Simulation summary

Calculations on Sb substituting for Te in Pt2S2SeTe (Pm) (1 in 8) with r2SCAN+D3(BJ)-ATM (remark: doubtful: the average over energy may be far from the value at the Fermi level itself, and can even change the other way) yield a density of states within about 0.4 eV of the Fermi level of 0.200 states/eV per atom. With PBEsol, we obtain for a phosphorus substitutional on silicon (site 4 of 5) in Sn₃Si₅ (R3m, No. 160) ((0001)-oriented, in-plane biaxial strain of +1.6%, 1 of 20 sites doped) a density of states within about 0.4 eV of the Fermi level of 0.111 states/eV per atom.